{"compound": "orthorhombic Pb2FeTaO6 (lead iron tantalate)", "space_group": "No. 38", "system": "neutral O vacancy (VO) (next to 2 Ta), 30-atom cell, from the pure elements", "method": "HSE06", "remark": "not the ground state; doubtful: it includes the strain energy of another functional's geometry", "E_f [eV]": 4.57}